Calculations on the solute Ag on the (111) surface of Cu (space group Fm-3m) (unreconstructed, with the B step (close-packed, with a triangular microfacet), on the vicinal (332) surface with terraces 11.7 Å wide, one Ag per 7.6 Å of step, with Ag as an adatom on the terrace, in an fcc hollow) with GGA-PBEsol yield a height above the unrelaxed terrace of 1.99 Å and a shortest Ag-Cu distance of 2.52 Å.
Calculations on an oxygen-on-selenium substitution (O_Se) in GeAsSe (space group Pnna) with r2SCAN+rVV10 with HSE06 band edges (remark: a charge may not be stable; a further charge may be stable) yield a highest stable charge of 0.00 e and a lowest stable charge of -2 e.
Calculations on SiClI₂_ads → SiI₂_ads + Cl_ads on silicon-terminated Mo₃Si(110) with r2SCAN+rVV10//rev-vdW-DF2 (remark: not checked against measurements) yield a reaction energy (each species adsorbed separately) of 0.32 eV.
With ωB97M-V//PBE0-D3(BJ), we obtain for the gas-phase reaction MoF5(NEtMe) → MoF5 + NEtMe (remark: not checked against measurements; unsure, as CCSD(T) disagrees) a bond dissociation enthalpy at 298 K of 180.4 kJ/mol, a Gibbs energy of reaction at 298 K and 1 bar of 122 kJ/mol, a Gibbs energy of reaction at 500 K and 1 bar of 81 kJ/mol and a Gibbs energy of reaction at 700 K and 1 bar of 41 kJ/mol.